Simulation summary

At the HSE level, Zn substituting for Hg (site 3 of 3) in MgCd4Hg3S8 (P3m1) (1 in 9) shows a substitution energy of -1.37 eV. At the r²SCAN level, an aluminum atom occupying a gallium lattice site in rhombohedral Sc4Rh2PtGa (R-3m) (1 in 4) shows a substitution energy of 0.38 eV.